Simulation summary

| compound | case | method | remark | O K-edge NEXAFS onset shift referenced to the same atom without the defect [eV] | ΔE_centroid (O K-edge XAS, relative to the same atom without the defect) [eV] |
|---|---|---|---|---|---|
| amorphous InGaZnO₄ with a low mass density of 5.24 g cm⁻³ | O atom (of a hydroxyl; neighbours Ga at 1.88 Å (which has 4 O), Zn at 1.93 Å (4 O); H at 1.005 Å; 1.0 Å from the defect) at interstitial H (charge +1; as a hydroxyl; nearest metals Ga at 2.5 Å, Zn at 2.5 Å, Zn at 2.9 Å, In at 3.1 Å and In at 3.4 Å) | r²SCAN with half a core hole | such values missed their lab check; a learned potential made the glass | 2.05 | 1.41 |